Calculated properties

Compound	Symmetry	Functional	Remark	Result
SbS2	C2/m	HSE06+SOC	-	undoped Seebeck coefficient (best conducting, 900 K) -161 μV/K; undoped Seebeck coefficient (second, 900 K) 460 μV/K; undoped Seebeck coefficient (third, 900 K) -260 μV/K
LaSrAsTe	R3m	HSE06+SOC	-	undoped Seebeck coefficient (a, 600 K) -231 μV/K; undoped Seebeck coefficient (a, 900 K) -213 μV/K; undoped Seebeck coefficient (c, 600 K) -249 μV/K; undoped Seebeck coefficient (c, 900 K) -204 μV/K
RhSbP	P21/c	r2SCAN+SOC	The undoped crystal's own electrons and holes change the coefficient by 10 μV/K or more up to 10¹⁸ per cm³ at 600 K and up to 10¹⁹ at 900 K, and the second set's often at heavier doping and lower temperature too. Those values hang on the gap, and on giving electrons and holes the same relaxation time. r2SCAN usually makes a gap too narrow. HSE06 gives these bands a gap of 0.71 eV	undoped Seebeck coefficient (best conducting, 300 K) 215 μV/K; undoped Seebeck coefficient (best conducting, 600 K) 207 μV/K; undoped Seebeck coefficient (best conducting, 900 K) 179 μV/K; undoped Seebeck coefficient (second, 300 K) 333 μV/K; undoped Seebeck coefficient (second, 600 K) 216 μV/K; undoped Seebeck coefficient (second, 900 K) 157 μV/K
Mg3HfTi2N6	C2/m	r2SCAN+SOC	The undoped crystal's own electrons and holes change the coefficient by 10 μV/K or more up to 10¹⁹ per cm³ at 900 K, and the second set's often at heavier doping and lower temperature too. Those values hang on the gap, and on giving electrons and holes the same relaxation time. r2SCAN usually makes a gap too narrow. HSE06 gives these bands a gap of 1.49 eV	undoped Seebeck coefficient (600 K) -139 μV/K; undoped Seebeck coefficient (900 K) -108 μV/K